Simulation summary

When Na6Mn2GaO3F7 (P3m1) is calculated with r2SCAN+U, the shear modulus is 22 GPa and the E is 60 GPa.
We ran DFT-r2SCAN on La10ThCoNiSb11 (P1, #1) and found that its shear modulus is 35 GPa and its E is 88 GPa.
We ran r2SCAN+rVV10 on ordered InSb0.5As0.5 (P-4m2, #115) and found that its shear modulus is 25 GPa and its E is 64 GPa.
When GaGe14As (F-43m, #216) is calculated with DFT-r2SCAN, the shear modulus is 48 GPa and the E is 117 GPa.